DFT results

Compound; Case; Functional; Remark; Ru Bader charge (ground state) [e]; q_Bader(Ru) with the core hole (hole charge included) [e]
bare Ru(0001) surface; "surface Ru atom (bonded to H and 9 Ru; level with the adsorbate-free surface's top heavy atom) beside reacted EtI (split into C2H5 (on Ru) and I (on Ru)), surface coverage 0.99 nm⁻²"; r²SCAN on r²SCAN+rVV10 geometries; other products may be lower; 0.03; -0.24